{"compound": "wurtzite BeSe", "method": "r2SCAN+rVV10", "ρ [g/cm^3]": 4.28, "formation energy with respect to competing phases [meV per atom]": 8, "atomization energy per atom [eV atom⁻¹]": 4.23, "experimental value": "BeSe (F-43m): cohesive energy = 725 kJ/mol, or 3.76 eV per atom (heats of formation); BeSe (sphalerite, F-43m): density = 4.315 g/cm³"}
{"compound": "LaSmYMgO5Cl", "space_group": "P21/c", "method": "DFT-r2SCAN", "ρ [g/cm^3]": 5.71, "formation energy with respect to competing phases [meV per atom]": 87}
{"compound": "Rb2Cu3O4", "space_group": "I4/mmm", "method": "r2SCAN+U+rVV10", "ρ [g/cm^3]": 4.64, "formation energy with respect to competing phases [meV per atom]": 52, "density of states at the Fermi level [per eV per atom]": 0.10}
{"compound": "AcZr2N3", "space_group": "Immm", "method": "DFT-r2SCAN", "ρ [g/cm^3]": 8.20, "formation energy with respect to competing phases [meV per atom]": 35, "atomization energy per atom [eV atom⁻¹]": 6.58, "density of states at the Fermi level [per eV per atom]": 0.30}
{"compound": "Hf3PdSb7", "space_group": "Pnma", "method": "DFT-r2SCAN", "ρ [g/cm^3]": 9.73, "formation energy with respect to competing phases [meV per atom]": 5, "atomization energy per atom [eV atom⁻¹]": 4.20, "density of states at the Fermi level [per eV per atom]": 0.29}
{"compound": "Ca3AsN", "space_group": "Cmcm", "method": "DFT-r2SCAN", "ρ [g/cm^3]": 3.19, "formation energy with respect to competing phases [meV per atom]": 165, "atomization energy per atom [eV atom⁻¹]": 3.91, "density of states at the Fermi level [per eV per atom]": 0.01}
{"compound": "FeTi4Sn3O16", "space_group": "C2/m", "method": "r2SCAN+U", "ρ [g/cm^3]": 5.37, "formation energy with respect to competing phases [meV per atom]": 51}
{"compound": "Ga15Al16Ge2As31", "space_group": "R3m", "method": "r2SCANh", "ρ [g/cm^3]": 4.49, "formation energy with respect to competing phases [meV per atom]": 34}
{"compound": "ScHfB3", "space_group": "Cmcm", "method": "DFT-r2SCAN", "ρ [g/cm^3]": 7.59, "atomization energy per atom [eV atom⁻¹]": 6.64, "density of states at the Fermi level [per eV per atom]": 0.324}
{"compound": "Rb4Y2CdHfO8", "space_group": "Cmce", "method": "r2SCAN+rVV10", "ρ [g/cm^3]": 6.04, "formation energy with respect to competing phases [meV per atom]": 19, "atomization energy per atom [eV atom⁻¹]": 5.36}
{"compound": "Y(NH2)3", "space_group": "R-3", "method": "DFT-r2SCAN", "ρ [g/cm^3]": 2.32, "formation energy with respect to competing phases [meV per atom]": -25, "atomization energy per atom [eV atom⁻¹]": 3.94}
{"compound": "Co2NbGa", "space_group": "Fm-3m", "method": "DFT-r2SCAN", "ρ [g/cm^3]": 8.96, "formation energy with respect to competing phases [meV per atom]": -117, "atomization energy per atom [eV atom⁻¹]": 5.03, "density of states at the Fermi level [per eV per atom]": 0.20}
{"compound": "Li4ZnN2", "space_group": "R-3m", "method": "DFT-r2SCAN", "ρ [g/cm^3]": 2.81, "formation energy with respect to competing phases [meV per atom]": -60, "atomization energy per atom [eV atom⁻¹]": 2.96}
{"compound": "Cd2AuAlS4", "space_group": "I-42m", "method": "DFT-r2SCAN", "ρ [g/cm^3]": 5.20, "formation energy with respect to competing phases [meV per atom]": 70, "atomization energy per atom [eV atom⁻¹]": 3.39}
{"compound": "Sc4P3", "space_group": "I-43d", "method": "DFT-r2SCAN", "ρ [g/cm^3]": 3.63, "formation energy with respect to competing phases [meV per atom]": 43, "atomization energy per atom [eV atom⁻¹]": 5.21, "density of states at the Fermi level [per eV per atom]": 0.92}
{"compound": "Cu2SnP", "space_group": "R-3m", "method": "DFT-r2SCAN", "ρ [g/cm^3]": 6.60, "formation energy with respect to competing phases [meV per atom]": 185, "atomization energy per atom [eV atom⁻¹]": 3.52, "density of states at the Fermi level [per eV per atom]": 0.28}
{"compound": "TlY2Sc6Se3S9", "space_group": "P-3m1", "method": "DFT-r2SCAN", "ρ [g/cm^3]": 3.55, "formation energy with respect to competing phases [meV per atom]": 91, "atomization energy per atom [eV atom⁻¹]": 5.28, "density of states at the Fermi level [per eV per atom]": 0.31}
{"compound": "VPtB3", "space_group": "Cmcm", "method": "DFT-PBEsol", "ρ [g/cm^3]": 10.43, "formation energy with respect to competing phases [meV per atom]": 159, "density of states at the Fermi level [per eV per atom]": 0.32}
{"compound": "Rh2Bi", "space_group": "P63/mmc", "method": "r2SCAN+rVV10", "ρ [g/cm^3]": 13.60, "formation energy with respect to competing phases [meV per atom]": 173, "atomization energy per atom [eV atom⁻¹]": 4.69, "density of states at the Fermi level [per eV per atom]": 0.77}
{"compound": "CaTa2O6", "space_group": "Pmc21", "method": "DFT-r2SCAN", "ρ [g/cm^3]": 7.12, "atomization energy per atom [eV atom⁻¹]": 7.13}
{"compound": "Mg2SnSiP4", "space_group": "Pc", "method": "r2SCAN+rVV10", "ρ [g/cm^3]": 2.91, "formation energy with respect to competing phases [meV per atom]": 4, "atomization energy per atom [eV atom⁻¹]": 3.72}
{"compound": "MoZn4In7Sn4Sb15I", "space_group": "P1", "method": "r2SCAN+rVV10", "ρ [g/cm^3]": 5.77, "formation energy with respect to competing phases [meV per atom]": 105, "atomization energy per atom [eV atom⁻¹]": 2.82}
{"compound": "Ba4MgTeO8", "space_group": "Cmmm", "method": "r2SCAN+rVV10", "ρ [g/cm^3]": 6.25, "formation energy with respect to competing phases [meV per atom]": 3, "atomization energy per atom [eV atom⁻¹]": 5.25}
{"compound": "Sr4Pb4FeAl3V4O24", "space_group": "P-43m", "method": "DFT-HSE06", "ρ [g/cm^3]": 7.08, "formation energy with respect to competing phases [meV per atom]": 162}